First-principles data

DFT-r2SCAN predicts that a Zn atom (bonded to 4 O; 2.40 Å from the defect) at an O vacancy holding one H (charge +1; as H on metal; the missing O was bonded to 1 Ga and 3 Zn; nearest metals Ga at 1.8 Å, Zn at 2.3 Å, Zn at 2.4 Å, Zn at 2.5 Å and Zn at 3.6 Å) in amorphous GaZnO_x (Ga/Zn = 1/2) (remark: not checked against measurements; a learned potential made the glass; without the cell's charged background, about 0.2 eV higher per unit of positive charge; with the core hole its sign may differ) has an initial-state Zn 1s binding energy relative to the average for zinc in the defect-free film of 0.21 eV and a ΔE_B(Zn 1s, initial state) with respect to the same site in the defect-free cell of -0.50 eV. DFT-r2SCAN predicts that a Zn atom (bonded to 4 O; 2.91 Å from the defect) at interstitial H (charge -1; as H on metal; nearest metals Ga at 1.6 Å, Zn at 2.2 Å, Ga at 2.5 Å, Zn at 2.9 Å and Zn at 3.0 Å) in amorphous Ga-Zn oxide (Ga:Zn = 1:1) (remark: not checked against measurements; a learned potential made the glass; usually not the lowest form at this charge; without the cell's charged background, about 0.2 eV higher per unit of positive charge; with the core hole its sign may differ) has an initial-state Zn 1s binding energy relative to the average for zinc in the defect-free film of -0.14 eV and a ΔE_B(Zn 1s, initial state) with respect to the same site in the defect-free cell of -0.20 eV. DFT-r2SCAN predicts that a Zn atom (bonded to 4 O; 2.76 Å from the defect) at an O vacancy holding one H (charge -1; as H on metal; the missing O was bonded to 1 In and 3 Zn; nearest metals Zn at 1.9 Å, Zn at 2.0 Å, Zn at 2.1 Å, In at 2.2 Å and Zn at 3.1 Å) in amorphous InZnO_x (In/Zn = 1/3) (remark: not checked against measurements; a learned potential made the glass; it may ionize in a larger cell; metals trap two of the electrons, and in HSE06 such forms are almost never as stable as charge +1; without the cell's charged background, about 0.2 eV higher per unit of positive charge; with the core hole its sign may differ) has an initial-state Zn 1s binding energy relative to the average for zinc in the defect-free film of -0.26 eV and a ΔE_B(Zn 1s, initial state) with respect to the same site in the defect-free cell of -0.04 eV. DFT-r2SCAN predicts that a Zn atom (neighbours O at 1.91, 1.98 and 2.00 Å; H at 1.67 Å; nearest metal Zn at 2.86 Å; 1.67 Å from the defect) at an O vacancy holding one H (charge -1; as H on metal; the missing O was bonded to 1 In and 2 Zn; nearest metals Zn at 1.8 Å, In at 1.9 Å, Zn at 1.9 Å, In at 3.1 Å and Ga at 3.5 Å) in amorphous indium gallium zinc oxide with an atomic ratio of In:Ga:Zn = 3:1:2 (remark: not checked against measurements; a learned potential made the glass; it may ionize in a larger cell; metals trap two of the electrons, and in HSE06 such forms are almost never as stable as charge +1; without the cell's charged background, about 0.2 eV higher per unit of positive charge; with the core hole its sign may differ) has an initial-state Zn 1s binding energy relative to the average for zinc in the defect-free film of 0.41 eV and a ΔE_B(Zn 1s, initial state) with respect to the same site in the defect-free cell of 0.79 eV. DFT-r2SCAN gives a Zn atom (bonded to 4 O; 2.91 Å from the defect) at an O vacancy holding one H (charge +1; as H on metal; the missing O was bonded to 2 In and 2 Zn; nearest metals Zn at 1.9 Å, In at 2.3 Å, Zn at 2.6 Å, In at 2.7 Å and Zn at 3.1 Å) in amorphous InZnO_x (In/Zn = 1/2) (remark: not checked against measurements; a learned potential made the glass; without the cell's charged background, about 0.2 eV higher per unit of positive charge; with the core hole its sign may differ) an initial-state Zn 1s binding energy relative to the average for zinc in the defect-free film of 0.05 eV and a ΔE_B(Zn 1s, initial state) with respect to the same site in the defect-free cell of 0.05 eV. DFT-r2SCAN predicts that a Zn atom (bonded to 4 O; 3.25 Å from the defect) at interstitial H (charge +1; as a hydroxyl; nearest metals Ga at 2.4 Å, Ga at 2.4 Å, Ga at 2.7 Å, In at 3.1 Å and Ga at 3.1 Å) in amorphous In-Ga-Zn oxide (In:Ga:Zn = 1:4:1) (remark: not checked against measurements; a learned potential made the glass; without the cell's charged background, about 0.2 eV higher per unit of positive charge; with the core hole its sign may differ) has an initial-state Zn 1s binding energy relative to the average for zinc in the defect-free film of 0.14 eV and a ΔE_B(Zn 1s, initial state) with respect to the same site in the defect-free cell of 0.09 eV. DFT-r2SCAN predicts that a Zn atom (bonded to 4 O; 2.85 Å from the defect) at an O vacancy (charge 0; the missing O was bonded to 2 In and 2 Zn; nearest metals Zn at 1.7 Å, In at 1.9 Å, In at 2.3 Å, Zn at 2.3 Å and Zn at 2.9 Å) in amorphous In-Zn oxide (In:Zn = 1:5) (remark: not checked against measurements; a learned potential made the glass; it may ionize in a larger cell; with the core hole its sign may differ) has an initial-state Zn 1s binding energy relative to the average for zinc in the defect-free film of 0.13 eV and a ΔE_B(Zn 1s, initial state) with respect to the same site in the defect-free cell of 0.20 eV. DFT-r2SCAN gives a Zn atom (bonded to 4 O; 3.16 Å from the defect) at an O vacancy with one H 2.2 Å away (charge -1; as H on metal; the missing O was bonded to 1 Ga and 2 Zn; the metals nearest to the vacant site are In at 1.6 Å, In at 1.8 Å, Ga at 2.5 Å, Zn at 2.6 Å and Zn at 3.2 Å) in amorphous indium gallium zinc oxide with an atomic ratio of In:Ga:Zn = 2:1:3 (remark: not checked against measurements; a learned potential made the glass; the structure isn't a minimum in HSE06; metals trap two of the electrons, and in HSE06 such forms are almost never as stable as charge +1; includes a lasting rearrangement of the glass; without the cell's charged background, about 0.2 eV higher per unit of positive charge; with the core hole its sign may differ) an initial-state Zn 1s binding energy relative to the average for zinc in the defect-free film of -0.16 eV and a ΔE_B(Zn 1s, initial state) with respect to the same site in the defect-free cell of 0.01 eV. DFT-r2SCAN gives a Zn atom (bonded to 5 O; to 4 O without the defect; 3.63 Å from the defect) at an O vacancy with one H 2.5 Å away (charge -1; as H on metal; the missing O was bonded to 2 In and 2 Zn; the metals nearest to the vacant site are In at 1.6 Å, In at 1.9 Å, In at 2.5 Å, Zn at 2.5 Å and Zn at 2.8 Å) in amorphous indium gallium zinc oxide with an atomic ratio of In:Ga:Zn = 5:1:6 (remark: not checked against measurements; a learned potential made the glass; it may ionize in a larger cell; metals trap two of the electrons, and in HSE06 such forms are almost never as stable as charge +1; includes a lasting rearrangement of the glass; without the cell's charged background, about 0.2 eV higher per unit of positive charge; with the core hole its sign may differ) an initial-state Zn 1s binding energy relative to the average for zinc in the defect-free film of 0.00 eV and a ΔE_B(Zn 1s, initial state) with respect to the same site in the defect-free cell of -0.54 eV. DFT-r2SCAN gives a Zn atom (bonded to 5 O; 2.41 Å from the defect) at an O vacancy with one H 2.4 Å away (charge -1; as H on metal; the missing O was bonded to 3 In and 1 Ga; the metals nearest to the vacant site are Ga at 1.4 Å, In at 1.9 Å, In at 2.1 Å, In at 2.5 Å and Ga at 3.4 Å) in amorphous InGaZnO4 (remark: not checked against measurements; a learned potential made the glass; it may ionize in a larger cell; metals trap two of the electrons, and in HSE06 such forms are almost never as stable as charge +1; without the cell's charged background, about 0.2 eV higher per unit of positive charge; with the core hole its sign may differ) an initial-state Zn 1s binding energy relative to the average for zinc in the defect-free film of 0.16 eV and a ΔE_B(Zn 1s, initial state) with respect to the same site in the defect-free cell of -0.09 eV. DFT-r2SCAN gives a Zn atom (bonded to 4 O; 2.59 Å from the defect) at interstitial H (charge -1; as H on metal; nearest metals Zn at 1.7 Å, Ga at 1.7 Å, Zn at 2.6 Å, Ga at 3.2 Å and In at 3.3 Å) in amorphous In-Ga-Zn oxide (In:Ga:Zn = 1:1:2) (remark: not checked against measurements; a learned potential made the glass; usually not the lowest form at this charge; includes a lasting rearrangement of the glass; without the cell's charged background, about 0.2 eV higher per unit of positive charge; with the core hole its sign may differ) an initial-state Zn 1s binding energy relative to the average for zinc in the defect-free film of -0.14 eV and a ΔE_B(Zn 1s, initial state) with respect to the same site in the defect-free cell of 0.14 eV. DFT-r2SCAN predicts that a Zn atom (bonded to 4 O; 3.90 Å from the defect) at an O vacancy holding one H (charge +1; as H on metal; the missing O was bonded to 2 Ga and 2 Zn; nearest metals Zn at 1.8 Å, Ga at 1.9 Å, Ga at 2.4 Å, Zn at 2.4 Å and Ga at 3.5 Å) in amorphous indium gallium zinc oxide with an atomic ratio of In:Ga:Zn = 1:3:6 (remark: not checked against measurements; a learned potential made the glass; without the cell's charged background, about 0.2 eV higher per unit of positive charge; with the core hole its sign may differ) has an initial-state Zn 1s binding energy relative to the average for zinc in the defect-free film of 0.14 eV and a ΔE_B(Zn 1s, initial state) with respect to the same site in the defect-free cell of -0.08 eV. DFT-r2SCAN gives a Zn atom (bonded to 4 O; 3.18 Å from the defect) at interstitial H (charge -1; as H on metal; nearest metals In at 1.9 Å, In at 2.0 Å, Ga at 2.7 Å, In at 3.1 Å and Zn at 3.2 Å) in amorphous indium gallium zinc oxide with an atomic ratio of In:Ga:Zn = 2:3:1 (remark: not checked against measurements; a learned potential made the glass; usually not the lowest form at this charge; includes a lasting rearrangement of the glass; without the cell's charged background, about 0.2 eV higher per unit of positive charge; with the core hole its sign may differ) an initial-state Zn 1s binding energy relative to the average for zinc in the defect-free film of 0.07 eV and a ΔE_B(Zn 1s, initial state) with respect to the same site in the defect-free cell of 0.13 eV. DFT-r2SCAN gives a Zn atom (bonded to 4 O; 3.41 Å from the defect) at interstitial H (charge -1; as H on metal; nearest metals In at 1.9 Å, Ga at 1.9 Å, Zn at 2.0 Å, Ga at 3.1 Å and Ga at 3.3 Å) in amorphous indium gallium zinc oxide with an atomic ratio of In:Ga:Zn = 1:3:2 (remark: not checked against measurements; a learned potential made the glass; usually not the lowest form at this charge; without the cell's charged background, about 0.2 eV higher per unit of positive charge; with the core hole its sign may differ) an initial-state Zn 1s binding energy relative to the average for zinc in the defect-free film of -0.21 eV and a ΔE_B(Zn 1s, initial state) with respect to the same site in the defect-free cell of 0.02 eV. DFT-r2SCAN gives a Zn atom (bonded to 4 O; 3.31 Å from the defect) at an O vacancy with one H 2.1 Å away (charge -1; as H on metal; the missing O was bonded to 1 Ga and 2 Zn; the metals nearest to the vacant site are Ga at 1.4 Å, Zn at 1.7 Å, Zn at 1.7 Å, Zn at 2.9 Å and Ga at 3.2 Å) in amorphous GaZnO_x (Ga/Zn = 1/5) (remark: not checked against measurements; a learned potential made the glass; metals trap two of the electrons, and in HSE06 such forms are almost never as stable as charge +1; without the cell's charged background, about 0.2 eV higher per unit of positive charge; with the core hole its sign may differ) an initial-state Zn 1s binding energy relative to the average for zinc in the defect-free film of -0.30 eV and a ΔE_B(Zn 1s, initial state) with respect to the same site in the defect-free cell of -0.08 eV. DFT-r2SCAN gives a Zn atom (bonded to 4 O; 3.21 Å from the defect) at interstitial H (charge -1; as a hydroxyl; nearest metals Ga at 2.4 Å, Ga at 2.6 Å, Zn at 2.7 Å, Ga at 3.0 Å and Ga at 3.2 Å) in amorphous GaZnO_x (Ga/Zn = 5/1) (remark: not checked against measurements; a learned potential made the glass; metals trap two of the electrons; includes a lasting rearrangement of the glass; without the cell's charged background, about 0.2 eV higher per unit of positive charge; with the core hole its sign may differ) an initial-state Zn 1s binding energy relative to the average for zinc in the defect-free film of 0.24 eV and a ΔE_B(Zn 1s, initial state) with respect to the same site in the defect-free cell of 0.10 eV.